Simulation summary

Compound  Symmetry  Case  Functional  Remark  Work function [eV]  expt.
CaInAs  P4/nmm  (100) surface, 12.5 Å film  DFT (LDA)  doubtful  4.03  -
(100)-oriented Co2Ni3Pd2 surface  Imm2, No. 44  slab thickness = 6.4 Å  DFT (r2SCAN)  -  4.36  -
(001)-oriented C54 titanium digermanide surface  -  slab thickness = 4.4 Å  DFT (LDA)  -  4.13  -
rock-salt InAs  Fm-3m  (110) surface, 16.0 Å film  hybrid DFT (HSE06)  -  4.74  InAs (F-43m): work function = 4.9 eV (single crystal, (110) face, n-type)
(10-10)-oriented Ga3NiSi2Y3 surface  P-62m, No. 189  slab thickness = 11.8 Å  MS-B86bl  -  2.90  -
Sc5Bi  Cmmm  (010) surface, 20.9 Å film  hybrid DFT (HSE06)  -  3.61  -
(11-20)-oriented Co5CuNi surface  R3m, No. 160  slab thickness = 6.1 Å  DFT (r2SCAN)  -  4.47  -
(100)-oriented Ge2MoZr2 surface  P4/mbm, No. 127  slab thickness = 10.2 Å  DFT-PBEsol  -  4.01  -
(0001)-oriented AlCo2Ge2 surface  P-3m1, No. 164  slab thickness = 9.4 Å  DFT (LDA)  -  4.86  -
FeIr2Pt  -  (100) film, ca. 8 Å thick, outermost iron exchanged for cobalt  DFT (r2SCAN)  -  5.28  -
Ni2Pt  -  (010) film, ca. 11 Å thick, outermost nickel exchanged for cobalt  HISS  -  4.92  -
(110)-oriented AlIrTaTc surface  F-43m, No. 216  slab thickness = 13.1 Å  DFT (LDA)  -  4.90  -
(110)-oriented PdRhYZn surface  F-43m, No. 216  slab thickness = 11.4 Å  DFT (r2SCAN)  -  3.61  -
(100)-oriented Pt4Ta surface  I4/m, No. 87  slab thickness = 12.5 Å  DFT (r2SCAN)  -  5.10  -
(11-20)-oriented CuNbSe2 surface  P6_3mc, No. 186  slab thickness = 5.3 Å  hybrid DFT (HSE06)  -  4.75  -
(100)-oriented AsIrZr surface  Imm2, No. 44  slab thickness = 6.2 Å  r2SCAN+rVV10  -  4.27  -
(001)-oriented Al3NiY surface  Pnma, No. 62  slab thickness = 21.1 Å  DFT (LDA)  -  3.14  -
ScV4Ru5  P4/mmm  (110) surface, 8.5 Å film  DFT-PBEsol  -  4.56  -
Ta8Mo  I4/mmm  (101) surface, 12.3 Å film  DFT-PBEsol  -  3.91  -
Fe2MnNi2Pd  -  (110) film, ca. 7 Å thick, in the ordered crystal's own setting  hybrid DFT (HSE06)  doubtful  4.42  -
(11-20)-oriented C4V3Zr surface  R-3m, No. 166  slab thickness = 6.0 Å  DFT (LDA)  -  3.85  -
(100)-oriented BaGe3Rh surface  I4mm, No. 107  slab thickness = 11.3 Å  DFT (r2SCAN)  -  3.56  -
RuPdGa2  -  (110) film, about 9 Å thick, with Sn for the outermost Ga  DFT (r2SCAN)  -  4.32  -
Pd2SSeTe2  -  B substitutional on Se in a sheet, 1-in-4 replacement  HSE06+D3(BJ)  doubtful  6.34  -